First-principles data

| Compound | Case | Functional | Remark | Nuclear quadrupole interaction constant C_Q(¹¹⁵In) [MHz] |
|---|---|---|---|---|
| low-density amorphous structure of InGaZnO₄ at 5.24 grams per cubic centimetre | In atom (bonded to 4 O; 3.29 Å from the defect) at interstitial H (charge -1; as H on metal; nearest metals Zn at 1.6 Å, Zn at 2.6 Å, Ga at 2.7 Å, Zn at 3.1 Å and In at 3.1 Å) | LAK on r²SCAN geometries | such values missed their lab check, which had only other elements; a learned potential made the glass; usually not the lowest form at this charge | 335 |